Task: estimate the PBE0-D3(BJ)/SMD//B3LYP-D4 with no outer waters result for the aqueous conversion of [Ga(NH3)5(H2O)]³⁺ (octahedral, singlet) to [Ga(NH3)5]³⁺ (trigonal bipyramidal, singlet) (H₂O(l) used to balance the equation) (remark: not checked against measurements).
Answer: standard Gibbs energy change at 25 °C 12.4 kJ/mol

Task: estimate the ωB97M-V/SMD//B3LYP-D4 with 12 explicit outer waters and a learned potential's vibrations result for the aqueous conversion of [Bi(C2H5NO2)(OH)(H2O)3]²⁺ (pentagonal pyramidal, singlet, ligand bound by 2 carboxyl O, protonated at amine N) to [Bi(C2H4NO2)(H2O)6]²⁺ (square antiprismatic, singlet, ligand bound by 1 amine N and 1 carboxyl O) (balanced by liquid water; ligand, in any protonation state: glycinate) (remark: not checked against measurements; unsure by about 10 kJ/mol).
Answer: standard Gibbs energy change at 25 °C 3.0 kJ/mol

Q: What does PBE0-D3(BJ)/SMD//B3LYP-D4 with no outer waters give for the aqueous conversion of C7H5NO4 (singlet, protonated at carboxyl O ×2) to C7H5NO4 (singlet, protonated at carboxyl O and ring N) (ligand, in any protonation state: dipicolinate) (remark: not checked against measurements)?
A: The standard Gibbs energy change at 25 °C is 11.4 kJ/mol.

Q: What does PBE0-D3(BJ)/SMD//B3LYP-D4 with no outer waters give for the aqueous conversion of [Fe(CH3N5)2(OH)2(H2O)2]⁺ (distorted octahedral, sextet, ligand bound by 2 ring N, protonated at ring N ×2) to [Fe(CH2N5)(CH3N5)(OH)(H2O)3]⁺ (octahedral, sextet, ligand bound by 2 ring N, protonated at ring N) (balanced by liquid water; ligand, in any protonation state: 5-aminotetrazolate) (remark: not checked against measurements)?
A: The standard Gibbs energy change at 25 °C is -0.7 kJ/mol.

Q: What does ωB97M-V/SMD//B3LYP-D4 with 12 explicit outer waters and a learned potential's vibrations give for the aqueous conversion of [Co(C3H2O4)2(H2O)2]²⁻ (octahedral, quartet, ligand bound by 4 carboxyl O) to [Co(C3H2O4)2(H2O)3]²⁻ (octahedral, quartet, ligand bound by 3 carboxyl O) (balanced by liquid water; ligand, in any protonation state: malonate) (remark: not checked against measurements; unsure by about 10 kJ/mol)?
A: The standard Gibbs energy change at 25 °C is 16.0 kJ/mol.

Task: estimate the ωB97M-V/SMD//B3LYP-D4 with 12 explicit outer waters and a learned potential's vibrations result for the aqueous conversion of [Cr(C2H8N2)(H2O)4]³⁺ (octahedral, quartet, ligand bound by 2 amine N) to [Cr(C2H9N2)(OH)(H2O)4]³⁺ (octahedral, quartet, ligand bound by 1 amine N, protonated at amine N) (balanced by liquid water; ligand, in any protonation state: ethylenediamine) (remark: not checked against measurements; unsure by about 10 kJ/mol).
Answer: standard Gibbs energy change at 25 °C 10.0 kJ/mol

Q: What does ωB97M-V/SMD//B3LYP-D4 with no outer waters give for the aqueous conversion of [Cu(HO2)(H2O)4]⁺ (square pyramidal, doublet, ligand bound by 1 O, protonated at O) to [Cu(HO2)(H2O)3]⁺ (square planar, doublet, ligand bound by 1 O, protonated at O) (balanced by liquid water; ligand, in any protonation state: peroxide) (remark: not checked against measurements)?
A: The standard Gibbs energy change at 25 °C is 7.5 kJ/mol.

Task: estimate the LC-ωPBE-D3(BJ)/SMD//B3LYP-D4 with no outer waters result for the aqueous conversion of [Cu(C3H10N2)(H2O)]⁺ (distorted trigonal planar, singlet, ligand bound by 2 amine N) to [Cu(C3H10N2)(H2O)2]⁺ (tetrahedral, singlet, ligand bound by 2 amine N) (balanced by liquid water; ligand, in any protonation state: 1,3-diaminopropane) (remark: not checked against measurements).
Answer: standard Gibbs energy change at 25 °C 10.5 kJ/mol

Q: What does PBE0-D3(BJ)/SMD//B3LYP-D4 with no outer waters give for the aqueous conversion of [Al(C4H4O6)(H2O)4]⁺ (octahedral, singlet, ligand bound by 1 alcohol O and 1 carboxyl O, protonated at alcohol O and carboxyl O) to [Al(C4H4O6)(H2O)3]⁺ (octahedral, singlet, ligand bound by 1 alcohol OH and 2 carboxyl O, protonated at alcohol O and coordinated alcohol O) (balanced by liquid water; ligand, in any protonation state: L-tartrate) (remark: not checked against measurements)?
A: The standard Gibbs energy change at 25 °C is 8.0 kJ/mol.

Q: What does r2SCAN-D4/SMD//B3LYP-D4 with no outer waters give for the aqueous conversion of [WO2F2(OH)2]²⁻ (distorted octahedral, singlet) to [WO3F2]²⁻ (trigonal bipyramidal, singlet) (H₂O(l) used to balance the equation) (remark: not checked against measurements)?
A: The standard Gibbs energy change at 25 °C is 11.0 kJ/mol.

Q: What does LC-ωPBE-D3(BJ)/SMD//B3LYP-D4 with no outer waters give for the aqueous conversion of [MoOF(OH)2(H2O)2] (distorted octahedral, doublet) to [MoOF(OH)2(H2O)] (trigonal bipyramidal, doublet) (H₂O(l) used to balance the equation) (remark: not checked against measurements)?
A: The standard Gibbs energy change at 25 °C is 4.4 kJ/mol.

Task: estimate the LC-ωPBE-D3(BJ)/SMD//B3LYP-D4 with no outer waters result for the aqueous conversion of [Sn(H3SiO4)(OH)3(H2O)2] (distorted octahedral, singlet, ligand bound by 1 O, protonated at O ×3) to [Sn(H3SiO4)(OH)3(H2O)] (trigonal bipyramidal, singlet, ligand bound by 1 O, protonated at O ×3) (balanced by liquid water; ligand, in any protonation state: silicate) (remark: not checked against measurements).
Answer: standard Gibbs energy change at 25 °C 4.2 kJ/mol

Q: What does ωB97M-V/SMD//B3LYP-D4 with no outer waters give for the aqueous conversion of [Cd(C2H3N3)(H2O)5]²⁺ (octahedral, singlet, ligand bound by 1 ring N, protonated at ring N) to [Cd(C2H3N3)(H2O)4]²⁺ (trigonal bipyramidal, singlet, ligand bound by 1 ring N, protonated at ring N) (balanced by liquid water; ligand, in any protonation state: 1,2,4-triazole) (remark: not checked against measurements)?
A: The standard Gibbs energy change at 25 °C is 6.1 kJ/mol.

Q: What does ωB97M-V/SMD//B3LYP-D4 with no outer waters give for the aqueous conversion of [MoO2(C6H5O2)(OH)(H2O)] (distorted octahedral, singlet, ligand bound by 1 phenolic O and 1 phenolic OH, protonated at coordinated phenolic O) to [MoO2(C6H5O2)(OH)(H2O)2] (octahedral, singlet, ligand bound by 1 phenolic O, protonated at phenolic O) (balanced by liquid water; ligand, in any protonation state: catecholate) (remark: not checked against measurements)?
A: The standard Gibbs energy change at 25 °C is 19.3 kJ/mol.

Task: estimate the LC-ωPBE-D3(BJ)/SMD//B3LYP-D4 with no outer waters result for the aqueous conversion of [Ta(C4H3O6)(OH)3]⁻ (distorted octahedral, singlet, ligand bound by 1 alcohol O and 2 carboxyl O, protonated at alcohol O) to [Ta(C4H4O6)(OH)4]⁻ (octahedral, singlet, ligand bound by 1 alcohol O and 1 carboxyl O, protonated at alcohol O and carboxyl O) (balanced by liquid water; ligand, in any protonation state: L-tartrate) (remark: not checked against measurements).
Answer: standard Gibbs energy change at 25 °C 21.3 kJ/mol

Task: estimate the LC-ωPBE-D3(BJ)/SMD//B3LYP-D4 with no outer waters result for the aqueous conversion of [Mn(C3H4N2)(OH)(H2O)4]⁺ (octahedral, sextet, ligand bound by 1 ring N, protonated at ring N) to [Mn(C3H4N2)(OH)(H2O)3]⁺ (trigonal bipyramidal, sextet, ligand bound by 1 ring N, protonated at ring N) (balanced by liquid water; ligand, in any protonation state: pyrazole) (remark: not checked against measurements).
Answer: standard Gibbs energy change at 25 °C -1.3 kJ/mol